We ran harmonic transition-state theory on RPBE//rev-vdW-DF2 on the reaction H2O* → OH* + H* on Rh(111) precovered with 11.9 O per nm² (1.01 nm² cell) and found that its log10 of the forward rate constant in s⁻¹ at 200 °C is -2.9, its log10 of the forward rate constant in s⁻¹ at 300 °C is -0.2, its log10 of the forward rate constant in s⁻¹ at 400 °C is 1.7, its log10 of the reverse rate constant in s⁻¹ at 300 °C, per site at unit coverages is 12.2 and its decadic logarithm of the reactive sticking coefficient at 300 °C in the absence of blocking by the layer is -14.7.